[revTPSS] Pt4S5Se5Zr (Cm, No. 8): theoretical widest band gap in the vicinity of the Fermi level = 0.465 eV, theoretical energy gap between occupied and unoccupied states = 0.465 eV
[rev-vdW-DF2] O1-NiO2 (P-3m1), Ge substituting for O, 1 in 18: theoretical widest band gap in the vicinity of the Fermi level = 0.333 eV, theoretical energy gap between occupied and unoccupied states = 0.333 eV